compound; symmetry; method; result
Na2GeO3 (sodium metagermanate); Cmc21; DFT (r2SCAN); "shear modulus 30 GPa; Young's modulus 78 GPa"
Al4Mn3Si2; C2; DFT (r2SCAN); bulk modulus 91 GPa